phosphorus-substituted Al0.75Sc0.25N in the layered hexagonal structure held planar, with 4.17% of anion sites occupied by P, zero stress, one Al36Sc12P2N46 special quasirandom structure (SQS) by DFT-PBEsol (remark: not checked against measurements) → E − Ewz 147.0 meV per formula unit
zinc blende Zn0.67Mg0.33O with Be on 4.17% of the cation sites, stress-free, one quasi-random Zn30Mg16Be2O48 cell by DFT (LDA) (remark: not checked against measurements) → E − Ewz 20.0 meV per formula unit
layered hexagonal (held flat) Al0.67Sc0.33N with C on 2.08% of the anion sites and O on 2.08% of the anion sites, zero stress, one Al32Sc16CN46O special quasirandom structure (SQS) by DFT (LDA) (remark: not checked against measurements) → E − Ewz 37.4 meV per formula unit
Li/Zr co-doped rocksalt GaN with 12.5% Li and 25% Zr on the cation sites, zero stress, one Ga30Zr12Li6N48 special quasirandom structure (SQS) by DFT-r2SCAN (remark: the same calculation in r2SCAN+rVV10 missed its lab check) → E − Ewz 316.9 meV per formula unit
cation-deficient rocksalt ZnO with 8.33% Y and 4.17% compensating vacancies on the cation sublattice, zero stress, one Zn42Y4O48 special quasirandom structure (SQS) by DFT-r2SCAN (remark: the same calculation in r2SCAN+rVV10 missed its lab check) → E − Ewz 127.1 meV per formula unit
Na-In co-doped h-BN-like ZnO (16.7% Na, 16.7% In of cation sites), constrained to be planar, zero stress, one Zn32Na8In8O48 special quasirandom structure (SQS) by r2SCAN+rVV10 (remark: not checked against measurements) → E − Ewz 21.9 meV per formula unit
Be/Hf co-doped rocksalt GaN with 16.7% Be and 16.7% Hf on the cation sites, zero stress, one Ga32Be8Hf8N48 special quasirandom structure (SQS) by r2SCAN+rVV10 (remark: this method missed its lab check) → E − Ewz 554.1 meV per formula unit
zinc blende AlN with Be on 16.7% of the cation sites and Zr on 16.7% of the cation sites, stress-free, one quasi-random Al32Be8Zr8N48 cell by HSE06 on r2SCAN+rVV10 geometries (remark: not checked against measurements; sensitive to the k-mesh or electronic state) → E − Ewz 68.2 meV per formula unit
Mg/Hf co-doped zinc-blende AlN (25% Mg and 25% Hf, as fractions of cation sites), zero stress, one Al24Mg12Hf12N48 special quasirandom structure (SQS) by r2SCAN+rVV10 (remark: not checked against measurements) → E − Ewz 171.7 meV per formula unit
rock salt AlN with Ga on 8.33% of the cation sites and Y on 8.33% of the cation sites, stress-free, one quasi-random Al40Ga4Y4N48 cell by DFT (LDA) (remark: the same calculation in r2SCAN+rVV10 missed its lab check) → E − Ewz 277.3 meV per formula unit
Ca-Hf co-doped h-BN-like Al0.75Sc0.25N (8.33% Ca, 8.33% Hf of cation sites), constrained to be planar, zero stress, one Al28Sc12Hf4Ca4N48 special quasirandom structure (SQS) by DFT (LDA) (remark: not checked against measurements) → E − Ewz 35.0 meV per formula unit
sphalerite-type ZnO with Si occupying 4.17% of the cation sublattice and compensating vacancies occupying 4.17% of it, zero stress, one Zn44Si2O48 special quasirandom structure (SQS) by HSE06 on r2SCAN+rVV10 geometries (remark: not checked against measurements) → E − Ewz 24.5 meV per formula unit
rock salt GaN with Be on 12.5% of the cation sites and Si on 12.5% of the cation sites, stress-free, one quasi-random Ga36Be6Si6N48 cell by HSE06 on r2SCAN+rVV10 geometries (remark: the same calculation in r2SCAN+rVV10 missed its lab check) → E − Ewz 912.1 meV per formula unit
h-BN-like bulk Al0.67Sc0.33N (layers kept flat) with 8.33% cation-site Ti and 8.33% anion-site C substitution, zero stress, one Al28Sc16Ti4C4N44 special quasirandom structure (SQS) by DFT-r2SCAN (remark: not checked against measurements) → E − Ewz 69.9 meV per formula unit
zinc blende AlN doped with 4.17% Sb on the cation sites, zero stress, one Al46Sb2N48 special quasirandom structure (SQS) by DFT-r2SCAN (remark: not checked against measurements) → E − Ewz 52.1 meV per formula unit
zinc blende ZnS doped with 33.3% Mg on the cation sites, zero stress, one Zn32Mg16S48 special quasirandom structure (SQS) by DFT (LDA) (remark: not checked against measurements) → E − Ewz -0.7 meV per formula unit
Be-Zr co-doped h-BN-like AlN (8.33% Be, 8.33% Zr of cation sites), constrained to be planar, zero stress, one Al40Be4Zr4N48 special quasirandom structure (SQS) by r2SCAN+rVV10 (remark: not checked against measurements) → E − Ewz 179.2 meV per formula unit